Simulation summary

crystal; space group; case; method; remark; result
tetragonal Ru2ZnGe; P4/mmm, #123; -; MS2; -; average DOS within approximately ±0.4 eV of the Fermi level 0.892 states/eV per atom
monoclinic TaMoAs2; P21/m, #11; -; DFT (PBE); -; average DOS within approximately ±0.4 eV of the Fermi level 0.557 states/eV per atom
Hf4CN3; C2/m; -; DFT (PBE); -; average DOS within approximately ±0.4 eV of the Fermi level 0.264 states/eV per atom
trigonal TaTiNb2C2; P3m1, #156; superlattice, 1/1 stacking; SCAN; -; average DOS within approximately ±0.4 eV of the Fermi level 0.527 states/eV per atom
TaVC2; P-6m2; -; AM05; -; "average DOS within approximately ±0.4 eV of the Fermi level 0.849 states/eV per atom; largest atomic spin magnetic moment 0.000 Bohr magnetons"
hexagonal titanium nitride; P63/mmc, #194; -; DFT (PBE); -; average DOS within approximately ±0.4 eV of the Fermi level 0.387 states/eV per atom
tetragonal TaTiCo4Al2; P4/mmm, #123; superlattice, 1/1 stacking; DFT-LDA; -; average DOS within approximately ±0.4 eV of the Fermi level 0.757 states/eV per atom
HfCoNi; P-4m2; 2 + 2 superlattice; DFT (PBEsol); -; "average DOS within approximately ±0.4 eV of the Fermi level 1.067 states/eV per atom; spin polarization near EF -18.33 %; largest atomic spin magnetic moment 0.453 Bohr magnetons"
Nb3AsP2; Imm2; -; DFT (PBEsol); -; average DOS within approximately ±0.4 eV of the Fermi level 0.285 states/eV per atom
hexagonal SrLaGe4; P6/mmm, #191; superlattice, 2/2 stacking; r2SCAN meta-GGA; -; average DOS within approximately ±0.4 eV of the Fermi level 0.463 states/eV per atom
trigonal NaLiTe2; P3m1, #156; -; PBE+D3(BJ); -; average DOS within approximately ±0.4 eV of the Fermi level 0.108 states/eV per atom
triclinic Pt3PdSi2Ge2; P1, #1; superlattice, 2/2 stacking; AM05; -; average DOS within approximately ±0.4 eV of the Fermi level 0.280 states/eV per atom
Ni6GaGe; P4/mmm; 2 + 2 superlattice; DFT (PBE); doubtful; average DOS within approximately ±0.4 eV of the Fermi level 0.805 states/eV per atom
tetragonal Ta4MoWCo2; P4/mmm, #123; superlattice, 1/1 stacking; PW91; -; "average DOS within approximately ±0.4 eV of the Fermi level 0.692 states/eV per atom; spin polarization near EF 24.58 %; largest atomic spin magnetic moment 1.047 Bohr magnetons"
trigonal TiMoSiGe; P3m1, #156; superlattice, 1/1 stacking; WC; -; average DOS within approximately ±0.4 eV of the Fermi level 0.597 states/eV per atom
C15 MgZn2; Fd-3m, #227; -; vdW-DF2; -; average DOS within approximately ±0.4 eV of the Fermi level 0.258 states/eV per atom
hexagonal Ta4NbVN6; P-6, #174; superlattice, 1/1 stacking; DFT-LDA; -; average DOS within approximately ±0.4 eV of the Fermi level 0.164 states/eV per atom
monoclinic Ta2Nb4C3N3; Pm, #6; superlattice, 1/1 stacking; DFT (PBE); -; average DOS within approximately ±0.4 eV of the Fermi level 0.529 states/eV per atom
hcp iridium; -; -; DFT (PBE); -; average DOS within approximately ±0.4 eV of the Fermi level 1.189 states/eV per atom
trigonal GaInNAs; P3m1, #156; -; rSCAN; -; average DOS within approximately ±0.4 eV of the Fermi level 0.280 states/eV per atom
trigonal WVS2Te2; P3m1, #156; -; vdW-DF-C09; -; "average DOS within approximately ±0.4 eV of the Fermi level 0.362 states/eV per atom; spin polarization near EF -26.26 %; largest atomic spin magnetic moment 0.669 Bohr magnetons"
Ni4SiGe3; Pm; -; r2SCAN meta-GGA; -; average DOS within approximately ±0.4 eV of the Fermi level 0.291 states/eV per atom
CoRh; P4/mmm; 1 + 1 superlattice; DFT (PBEsol); -; "average DOS within approximately ±0.4 eV of the Fermi level 1.520 states/eV per atom; spin polarization near EF -17.21 %; largest atomic spin magnetic moment 1.826 Bohr magnetons"
orthorhombic HfZr3C4; Cmmm, #65; -; DFT (PBEsol); -; average DOS within approximately ±0.4 eV of the Fermi level 0.160 states/eV per atom
tetragonal IrPd; P4/mmm, #123; superlattice, 1/1 stacking; DFT (PBEsol); -; "average DOS within approximately ±0.4 eV of the Fermi level 1.292 states/eV per atom; VRH shear modulus G 133.1 GPa; isotropic Young's modulus in the Voigt–Reuss–Hill (VRH) scheme 347.0 GPa; isotropically averaged Drude plasma energy 7.704 eV; basal-plane Drude plasma energy ħω_p 7.763 eV; bare c-axis plasma frequency ωp,c 7.587 eV"
rhombohedral Th2Sn3Bi3; R-3m, #166; superlattice, 1/1 stacking; LDA (VWN); -; average DOS within approximately ±0.4 eV of the Fermi level 0.619 states/eV per atom
monoclinic VSnS4; P2/m, #10; -; PBE+D3(BJ); -; "average DOS within approximately ±0.4 eV of the Fermi level 0.513 states/eV per atom; spin polarization near EF 49.52 %; largest atomic spin magnetic moment 0.789 Bohr magnetons"
trigonal ZrSnS2SeTe; P3m1, #156; superlattice, 1/1 stacking; DFT-LDA; -; average DOS within approximately ±0.4 eV of the Fermi level 0.166 states/eV per atom
tetragonal NiAgCu2; I4/mmm, #139; -; RPBE; -; average DOS within approximately ±0.4 eV of the Fermi level 0.540 states/eV per atom
FeCuNi2; P2/m; -; DFT (PBEsol); -; "average DOS within approximately ±0.4 eV of the Fermi level 1.028 states/eV per atom; spin polarization near EF -59.47 %; largest atomic spin magnetic moment 2.763 Bohr magnetons"
hexagonal LiMg; P-6m2, #187; superlattice, 3/3 stacking; DFT (PBEsol); -; average DOS within approximately ±0.4 eV of the Fermi level 0.424 states/eV per atom
tetragonal Ti2AgCu; P4mm, #99; -; WC; -; average DOS within approximately ±0.4 eV of the Fermi level 0.639 states/eV per atom